{"compound": "germanium vacancy close to the interface between SiO₂ and Si₀.₇₅Ge₀.₂₅(001) strained to the Si lattice constant", "system": "Si₀.₇₅Ge₀.₂₅ side of interface 2, d = 6.1 Å, NN = 1 Ge + 3 Si", "method": "TASK", "remark": "one site in one model; a nearby site is lower; a lower state of another sort isn't counted; not converged with the cell's size; the same calculation in HSE06 missed its lab check", "transition level above valence band of Si0.75Ge0.25 (0/-1) [eV]": 0.31, "transition level above valence band of Si0.75Ge0.25 (-1/-2) [eV]": 0.57}